[N12] rhombohedral Br₁₂CrCs₄Ge [R-3m, no. 166], under uniaxial strain of -3% in the [0001] direction: DOS near E_F (about ±0.4 eV) = 0.839 states/eV per atom, electron spin polarization in an energy window around E_F = 27.35 %, largest local magnetic moment (spin contribution) = 2.258 μ_B